Within PET-OMat-S+D3(BJ) (machine-learned potential), the (101̄0) hexagonal Cd₂MgSe₃ surface (P6₃mc, hexagonal) (11.3-Å-thick slab) is found to have an E_surf of 0.46 J/m2.
Within PBE, trigonal Al₆As₂PSb₃ (P31m, trigonal) is found to have a volume per atom of 26.4 A^3/atom.
Within LDA, Br substituting for Te in InGa3TeSe3 (P3m1) (under -0.75% of biaxial strain in the (0001) plane (on the ordered crystal's own axes), 1 in 4) (remark: doubtful: it includes the strain energy of another functional's geometry) is found to have a substitution energy of -0.29 eV.
A neutral vacancy on the Ge sublattice (site 2 of 3) in monoclinic ordered Sn₁.₅Ge₁.₅N₄ (Pm, monoclinic) (28-atom supercell) was studied in PBEsol, where its total spin moment per cell equals 4 μ_B and its maximum atom-resolved spin moment equals 0.729 μ_B.
Within PBEsol, a (001) film of HfC (about 12 Å thick, with Nb for the outermost Hf) is found to have a mean nearest-neighbour (NN) spacing of 2.175 Å, a thickness t measured between outermost atomic centres of 9.067 Å and a separation between a replacement atom and the closest atom in the rest of the thin film of 2.034 Å.
Mg2AsI (R3m) was studied in PBE, where its lattice constant a equals 4.461 Å, its unit-cell edge length c equals 23.07 Å, its theoretical density equals 3.138 g/cc, its mean nearest-neighbour (NN) spacing equals 2.631 Å and its separation of the closest pair of atoms equals 2.488 Å.
trigonal Ga₂AlIn₃N₆ (P31m, trigonal) was studied in PBE+D3(BJ) (remark: doubtful: it includes the strain energy of another functional's geometry), where its formation energy from the elements equals -0.33 eV atom⁻¹.
Within HSE06, a Sb-for-Se substitution in wurtzite ZnSe (biaxial ε_∥ = +2% on (0001), doping level 1/18) is found to have a theoretical width of the largest electronic gap close to E_F of 1.305 eV, a theoretical electronic gap between occupied and empty levels of 0.330 eV and a maximum atom-resolved spin moment of 0.242 μ_B. When undoped ZnSe (wurtzite, P63mc) is measured, the band gap is 2.8 eV (0 K, direct).
the (001) cubic NiAs₂ surface (8.7-Å-thick slab) was studied in PBE, where its average DOS within approximately ±0.2 eV of the Fermi level equals 0.411 states/eV per atom.
A 2D sheet of monoclinic WTeSe (Pm, monoclinic) (1L) was studied in SevenNet-0 (machine-learned potential) (remark: doubtful: it includes the strain energy of another functional's geometry), where its formation energy from the elements equals -0.38 eV atom⁻¹.
Within PBE, the (101) surface of ZnIn2 (I4/mcm) (4.2 Å film) (remark: doubtful: it includes the strain energy of another functional's geometry) is found to have an E_surf of 0.46 J/m2.
Within PBE+D3(BJ), monoclinic CdCaBr₄ (C2/m, monoclinic) is found to have a mean spacing of neighbouring layers of 6.293 Å.